clean Mo(110), reaction BuSH → SBu* + H* (by S-H scission; BuSH = butanethiol), lateral cell area 1.12 nm², under 10 Pa of gas; transition-state theory on optB88-vdW//r²SCAN+rVV10 (remark: r2SCAN+rVV10 missed its lab check on sticking probabilities); Arrhenius E<sub>a</sub> of the reaction from the adsorbed state at 250 °C: 0.15 eV; base-10 logarithm of the unimolecular rate constant from the adsorbed state in s⁻¹ at 250 °C: 10.9; log10 of the rate constant of the reverse reaction in s⁻¹ at 250 °C: -4.7; log10 of the reactive sticking coefficient at 250 °C: 0.0